First-principles data

At the r²SCAN level, Cs2PtHgCd (Immm) shows a lowest principal resistivity ρ_min at 300 K (phonon scattering only) of 17.24 μΩ·cm, a maximum-to-minimum directional resistivity ratio of 3.98, an electrical resistivity due to phonon scattering at 77 K, calculated with Ziman's formula and the r2SCAN functional of 5.48 μΩ·cm, a temperature coefficient of the phonon-limited resistivity at 300 K in r2SCAN of 0.34 % per K, a Drude relaxation time at 300 K (r2SCAN) of 12.2 fs and an intraband plasma energy at the r2SCAN level of 4.17 eV.